First-principles data

Compound	Space group	System	Theory	Remark	Result
ordered Sr0.5Ca0.5P	P-62m	-	ensemble Monte Carlo (on r2SCAN's valleys corrected by HSE06)	-	Monte Carlo electron mobility along the field 250 cm²/(V s)
K2ZnTe2	Ibam	bands: hse06, direction: fastest, kelvin: 300, field: 100, length: 50, screening: 0.0204	ensemble Monte Carlo (on r2SCAN's valleys corrected by HSE06, with an input set by hand)	with an input chosen by hand	Monte Carlo electron mobility along the field 69 cm²/(V s)
CsMg4P3	P4/mmm	bands: hse06, direction: fastest, kelvin: 300, field: 100, length: 50, height: 0.6	ensemble Monte Carlo (on r2SCAN's valleys corrected by HSE06, with an input set by hand)	with an input chosen by hand	Monte Carlo electron mobility along the field 110 cm²/(V s)
PbZrO4	P2/c	bands: hse06, direction: fastest, kelvin: 300, field: 100, length: 50	ensemble Monte Carlo (on r2SCAN's valleys corrected by HSE06)	-	Monte Carlo electron mobility along the field 98 cm²/(V s)
clinopyroxene zinc metasilicate	-	-	ensemble Monte Carlo (on r2SCAN's valleys corrected by HSE06)	-	Monte Carlo electron mobility along the field 86 cm²/(V s); mean electron energy ⟨E⟩ (F = 300 kV/cm) 0.083 eV; electron ⟨v⟩ over the first 50 nm travelled at F = 300 kV/cm 1.331 10⁷ cm/s; drift velocity of electrons in an electric field of 300 kV/cm 1.37 10⁷ cm/s
monoclinic indium orthoniobate	-	bands: hse06, direction: fastest, kelvin: 300, field: 300, length: 50, height: 0.6	ensemble Monte Carlo (on r2SCAN's valleys corrected by HSE06, with an input set by hand)	with an input chosen by hand, with couplings borrowed from higher states	Monte Carlo electron mobility along the field 38 cm²/(V s)
LuScN2	R-3m	-	ensemble Monte Carlo (on r2SCAN's valleys corrected by HSE06)	with imaginary phonons left out	Monte Carlo electron mobility along the field 1100 cm²/(V s); mean electron energy ⟨E⟩ (F = 100 kV/cm) 0.112 eV; electron ⟨v⟩ over the first 50 nm travelled at F = 100 kV/cm 2.01 10⁷ cm/s; drift velocity of electrons in an electric field of 100 kV/cm 2.22 10⁷ cm/s
CaGa2Sb2O7	R32	-	ensemble Monte Carlo (on r2SCAN's valleys corrected by HSE06)	with couplings borrowed from higher states	Monte Carlo electron mobility along the field 13 cm²/(V s); mean electron energy ⟨E⟩ (F = 20 kV/cm) 0.039 eV; electron ⟨v⟩ over the first 50 nm travelled at F = 20 kV/cm 0.03 10⁷ cm/s; drift velocity of electrons in an electric field of 20 kV/cm 0.0252 10⁷ cm/s
AlGeTe	R-3m	bands: hse06, direction: fastest, kelvin: 300, field: 20, length: 50, height: 0.01	ensemble Monte Carlo (on r2SCAN's valleys corrected by HSE06, with an input set by hand)	with an input chosen by hand	Monte Carlo electron mobility along the field 560 cm²/(V s)
ordered Sr0.25Ca0.75O	Pm-3m	-	ensemble Monte Carlo (on r2SCAN's valleys corrected by HSE06)	-	Monte Carlo electron mobility along the field 60 cm²/(V s); mean electron energy ⟨E⟩ (F = 300 kV/cm) 0.056 eV; electron ⟨v⟩ over the first 50 nm travelled at F = 300 kV/cm 0.832 10⁷ cm/s; drift velocity of electrons in an electric field of 300 kV/cm 0.85 10⁷ cm/s
layered perovskite distrontium titanate	-	-	ensemble Monte Carlo (on r2SCAN's valleys corrected by HSE06)	-	Monte Carlo electron mobility along the field 85 cm²/(V s); mean electron energy ⟨E⟩ (F = 300 kV/cm) 0.057 eV; electron ⟨v⟩ over the first 50 nm travelled at F = 300 kV/cm 1.133 10⁷ cm/s; drift velocity of electrons in an electric field of 300 kV/cm 1.16 10⁷ cm/s
Ba2ZnAs2	Ibam	bands: hse06, direction: fastest, kelvin: 300, field: 100, length: 50, screening: 0.025	ensemble Monte Carlo (on r2SCAN's valleys corrected by HSE06, with an input set by hand)	with an input chosen by hand	Monte Carlo electron mobility along the field 99 cm²/(V s)
Cs2SiP2	Ibam	-	ensemble Monte Carlo (on r2SCAN's valleys corrected by HSE06)	with couplings borrowed from higher states	Monte Carlo electron mobility along the field 46 cm²/(V s); mean electron energy ⟨E⟩ (F = 100 kV/cm) 0.058 eV; electron ⟨v⟩ over the first 50 nm travelled at F = 100 kV/cm 0.37 10⁷ cm/s; drift velocity of electrons in an electric field of 100 kV/cm 0.38 10⁷ cm/s
ZnBeSi2N4	Pc	bands: hse06, direction: fastest, kelvin: 300, field: 100, length: 50	ensemble Monte Carlo (on r2SCAN's valleys corrected by HSE06)	-	Monte Carlo electron mobility along the field 500 cm²/(V s)